clean (110) surface of rutile-phase GeO2 following HF adsorption to a coverage of 8.4 molecules/nm², surface area of 1.07 nm² per cell by r²SCAN+rVV10 (remark: sensitive to the slab's thickness) => mean QTAIM (Bader) atomic charge in the starting surface, surface Ge subsequently bonded to 1 added F 2.53 e, mean net atomic charge (Bader) after modification, surface Ge with 1 added F neighbours 2.64 e, ⟨d(Ge–O)⟩ of the intact back bonds before modification for surface Ge bonded to 1 of the added F atoms 1.852 angstrom, mean d(Ge–O) of intact back bonds, post-modification, surface Ge with 1 added F 1.894 angstrom
single Al adatom on Au(111) with both in-plane lattice constants reduced by 3% by transition-state theory on PBEsol with r²SCAN+rVV10's prefactor (remark: not checked against measurements; the prefactor is assumed, and may be tenfold off) => per-path rate constant for adatom exchange with a surface atom at 25 °C 890000 s⁻¹, per-path rate constant for adatom exchange with a surface atom at 100 °C 1.9e+07 s⁻¹, per-path rate constant for adatom exchange with a surface atom at 250 °C 6.2e+08 s⁻¹, per-path rate constant for adatom exchange with a surface atom at 400 °C 4.3e+09 s⁻¹
Mo in Im-3m, Si-Cl pair (Si on Mo's site and Cl on Mo's site), 108-site supercell, 3.25 Å apart, on lattice sites 3.15 Å apart, sharing 2 host neighbours by PBEsol on rescaled r²SCAN geometries (remark: the same calculation in r2SCAN missed its lab check on indium's pairs in Cu and Ag; may not be converged with the k-mesh) => binding energy (positive for attraction) 0.046 eV
monoclinic ZrO2 in P2_1/c, no. 14, Mg–Ta defect pair (Mg_Zr–Ta_Zr), charge -1, atom: Ta with 7 O at 1.95 to 2.26 Å, part of the defect by PBEsol ΔSCF on r²SCAN geometries (remark: such values missed their lab check, which had only other elements; the frozen core may make Ta's shifts 10 to 20% too large) => Ta 4f core-level shift with respect to Ta_Zr in the +1 charge state -0.48 eV
α-cristobalite SiO2(101) with 4.9 single silanols per nm², band of the rock of CH3 bonded to Si (the 3rd highest in wavenumber of 3 such; one mode per cell) at the reacting site before the step O-SiMe3* + ZnEt2 → O-ZnEt* + SiMe3Et (earlier: SiMe3(NMe2) binds at O-H and loses NMe2 as HNMe2), 1.6 nm² cell by r²SCAN+rVV10 (remark: such values missed their lab check in r2SCAN+rVV10; less sure, as it couples to atoms that were held) => ω_harm 665 cm-1, ω_harm (D in place of H) 501 cm-1
wurtzite AlN in P6_3mc, no. 186, Ge–Si defect pair (Ge_Al–Si_Al), charge +1, spin 1/2, about Cs symmetry, nucleus: Al with 4 N at 1.88 to 1.90 Å, 3.16 Å from the atom with the most spin, mean of 2 alike by PBEsol on HSE06 geometries (remark: this charge is never the stable one) => atomic spin population (Voronoi partitioning) 0.009 electrons
aqueous cleavage of the Si-Si bond of SiF-Si at a corner of a ten-atom cage cut from silicon and capped with H, as on a (111) face (a cluster model of silicon) by HF with H3O⁺, extra explicit H2O: 3, etchant: 1 mol/L, preassociated, mechanism: associative by LC-ωPBE-D3(BJ)/SMD//B3LYP-D4 (remark: this method missed its lab check; the change with temperature is unreliable) => log10 of the reaction rate per bond in 1/s from the Eyring equation at 80 °C with the preassociated etchant complex at 1 M -10.0
amorphous Ga-Zn mixed oxide with a molar Ga-to-Zn ratio of 2:1, O atom (neighbours Ga at 1.87 Å (which has 5 O), Ga at 1.92 Å (3 O), Zn at 1.93 Å (4 O); 3.07 Å from the defect) at an O vacancy (charge 0; the missing O was bonded to 3 Ga; nearest metals Ga at 1.6 Å, Ga at 1.7 Å, Ga at 2.4 Å, Ga at 2.8 Å and Zn at 3.1 Å) by r²SCAN with a full core hole (remark: such values missed their lab check; a learned potential made the glass; includes a lasting rearrangement of the glass) => defect-induced shift of the same atom's O K-edge onset -0.45 eV, shift of the intensity-weighted mean energy of the O K-edge absorption vs. the same atom with the defect absent 0.09 eV
F⁻ attack on a Sn(OH)3-OSn(OH)3 cluster representing SnO2 with Sn–O bond rupture in aqueous medium, 6 additional explicit water molecules, 1 M etchant, pathway in which the metal first binds the incoming group by ωB97M-V/SMD//B3LYP-D4 (remark: this method missed its lab check; rough, as its top isn't a saddle; the metal has fewer neighbors than in many solids, so may react far more easily than its film; the metal may hold too few waters; ωB97M-V's barriers on metals are below measured ones; forms with a further bridge, which can be much lower, were left out) => contribution of the gas-phase electronic energy to Δ‡G at T = 25 °C 101.9 kJ mol⁻¹, solvation part of ΔG_act (continuum model, T = 25 °C) -45.2 kJ mol⁻¹, ΔZPE term of the free-energy barrier ΔG‡ at 25 °C -6.6 kJ mol⁻¹, ΔH‡_thermal (25 °C, excl. ZPE) 2.1 kJ mol⁻¹, ΔG‡ − ΔH‡ at 25 °C (entropic term, −TΔS‡) -6.2 kJ mol⁻¹
TiN in Fm-3m, dissolved Ga, rich limits set by the pure elements or spontaneous vacancies, ignoring other compounds by PBEsol on r²SCAN geometries (remark: not checked against measurements) => equilibrium Ea for interstitial diffusion from the ground-state site, Ti-rich 8.47 eV, equilibrium Ea for interstitial diffusion from the ground-state site, N-rich 11.00 eV
beta-Si3N4 in P6_3/m, no. 176, Hf–Si defect pair (Hf_Si–Si_N), charge 0, spin 1/2, on the N site with 3 Si at a mean 1.74 Å, about C1 symmetry, nucleus: Si with 4 N at 1.71 to 1.73 Å, 5.14 Å from the atom with the most spin by DFT-HSE06 (remark: the isotropic part lacks core polarization) => smallest-magnitude principal value of the ²⁹Si hyperfine tensor -9.95 MHz, ²⁹Si hyperfine parameter A2 (principal values ordered by magnitude) -10.1 MHz, ²⁹Si principal hyperfine coupling constant of largest magnitude -12.6 MHz
a free-standing (001) film of 6 cation layers cut from antipolar orthorhombic (Pbca) HfO2, indexed on a 10.0 × 5.2 × 5.0 Å cell, at -1.5% biaxial strain, bare by LDA on r²SCAN+rVV10 geometries (remark: not checked against measurements; it may have no barrier to the lower form; only metastable) => γ_surf (mean of both faces, relative to the equally strained crystal) 2.07 J/m², energy above the unstrained bulk P21/c phase 575.0 meV per cation, absolute vacuum-level difference between the two surfaces 0.00 eV
splitting of AlH(N(CH3)3)* into AlH* and N(CH3)3* on the Al/Ru termination of RuAl(110) by optB88-vdW//rev-vdW-DF2 (remark: the same calculation in rev-vdW-DF2 missed its lab check) => activation barrier relative to the adsorbed reactant 1.03 eV
cubic Ta in Im-3m, no. 229, diffusion of Ta-site Zr via Ta vacancies, path: the lowest for long-range travel by RPBE => diffusion energy barrier 0.77 eV
Si-terminated TaSi2(10-12) with subsurface interstitial N, N coverage 4.9 atoms/nm² (5 per cell), most weakly bound atom at its most stable site 2.15–4.3 Å below the surface, the rest staying adsorbed by BEEF-vdW on rescaled rev-vdW-DF2 geometries (remark: the same calculation in rev-vdW-DF2 missed its lab check on pure metals) => relative energy vs. surface N 1.89 eV
the reaction SiCl3* → SiCl2* + Cl* on Ni-terminated δ-Ni2Si(100) (axes b < a < c) precovered with 13.4 Si per nm², 1.05 nm² cell by optB88-vdW//rev-vdW-DF2 (remark: the same calculation in rev-vdW-DF2 missed its lab check on clean surfaces' barriers; the surface itself rearranges; the layer rearranges into a higher form than its reference, and a lower one may exist; the barrier may be too high, as the path starts above the reactants' lowest state; the saddle has no imaginary mode on a rigid slab) => reverse Ea relative to isolated adsorbed products 1.26 eV